Task: estimate the PET-OMat-S (machine-learned potential) result for tetragonal SrZrPd4Ga4 [P4mm] (under biaxial strain of -3% in the (001) plane).
Answer: V/N 18.7 Å^3/atom

Q: What does PET-MAD-S 1.6 (machine-learned potential) give for Au3AsS3 [R3c]?
A: The min. optical phonon freq. at Γ (imag. as negative) is 29.28 cm^-1.

Task: estimate the DFT-LDA result for SiGe3 [Cmcm].
Answer: min. optical phonon freq. at Γ (imag. as negative) 58.25 cm^-1

Q: What does PW91 give for InLiH2F2 [R3m] (on the lattice of YLiH2F2)?
A: The calculated direct gap E_g,dir is 2.856 eV.

Q: What does PBE+D3(BJ) give for triclinic BiPF10 [P-1] (+3% (010) biaxial strain, out-of-plane dimension fixed)?
A: The average nearest-neighbour interatomic distance is 1.791 Å, the minimum first-shell coordination distance d_min of Bi is 1.988 Å and the d_max from Bi to its first coordination shell is 2.236 Å.

Task: estimate the DFT (PBE) result for NiTi2S2Se2 [Cm] (-2% uniaxial strain along [100]).
Answer: D(E) averaged from about 0.2 eV below to about 0.2 eV above E_F 0.382 states/eV per atom

Task: estimate the DFT (PBE) result for tetragonal Na2MnNiO4 [I-4m2].
Answer: net magnetization 0.40 Bohr magnetons per atom

Task: estimate the DFT (PBE) result for a 2D sheet of indium(III) chloride.
Answer: electron affinity 4.44 eV